First-principles data

compound  system  method  remark  Ti 2p3/2 relative binding energy (substrate line set to zero) [eV]
bare TiN(100)  surface Ti atom (bonded to 5 N, and to N of the adsorbate; level with the adsorbate-free surface's top heavy atom; one of 3 alike) beside the adsorbed product of the step Ta(NtBu)(NEt2)3 → Ta(NtBu)(NEt2)2* + NEt2*, coverage 0.86 per nm²  PBEsol ΔSCF on r2SCAN+rVV10 geometries  its lab check passed, but had no case like this; the product may have lower forms  0.13